Formula, Symmetry, Method, Frequency of the lowest-lying optic mode at the zone centre [cm-1], Highest zone-centre phonon wavenumber with the longitudinal-optical (LO) correction [cm-1]
Be2B3P7O24, P2/c, r²SCAN+rVV10, 85, 1369